When TiMo5NiPt in Pmm2 is calculated with BEEF-vdW, the electronic DOS in a window of about ±0.2 eV centered on the Fermi energy is 1.160 states/eV per atom.
We ran LAK on HfFe4Ag in F-43m and found that its electronic DOS in a window of about ±0.2 eV centered on the Fermi energy is 0.372 states/eV per atom, its spin polarization P close to the Fermi level is -12.96 % and its maximum local spin moment is 2.676 Bohr magnetons.
We ran r²SCAN on ordered Zr2.5Ti0.5GaC in Amm2 and found that its electronic DOS in a window of about ±0.2 eV centered on the Fermi energy is 0.666 states/eV per atom, its Voigt–Reuss–Hill shear modulus is 93.04 GPa, its modulus of elasticity (Hill average) is 228.6 GPa, its isotropic Poisson ratio (VRH) is 0.229, its longitudinal acoustic velocity (polycrystalline average) is 6.416 km s⁻¹ and its shear sound speed (polycrystalline) is 3.806 km s⁻¹.
We ran GGA-PBEsol on Ta5AgIn4 in P4/mmm (on the lattice of Hf5AgIn4) and found that its electronic DOS in a window of about ±0.2 eV centered on the Fermi energy is 0.609 states/eV per atom.
We ran GGA-PBEsol on Mg2IrO4 in P2/m and found that its electronic DOS in a window of about ±0.2 eV centered on the Fermi energy is 0.585 states/eV per atom, its spin polarization P close to the Fermi level is -8.67 % and its maximum local spin moment is 0.110 Bohr magnetons.
We ran OFR2 on 1T-hafnium ditelluride (-0.8% uniaxial strain along [11-20]) and found that its electronic DOS in a window of about ±0.2 eV centered on the Fermi energy is 0.212 states/eV per atom and its average electron speed at the Fermi level is 3.827 10⁵ m/s.
We ran LAK on AgCuBr6 in P312 and found that its electronic DOS in a window of about ±0.2 eV centered on the Fermi energy is 1.208 states/eV per atom.
We ran GGA-PBEsol on BaIrIn2 in Cmcm (-0.5% biaxial strain in the (001) plane) and found that its electronic DOS in a window of about ±0.2 eV centered on the Fermi energy is 0.470 states/eV per atom, its elastic strain energy is 0.282 meV atom⁻¹ and its direction-averaged in-plane stress σip (positive for tension) is -0.247 GPa.